Computed values

We ran r²SCAN on WAlB (space group Cmcm) and found that its net magnetization is 0.00 Bohr magnetons per atom.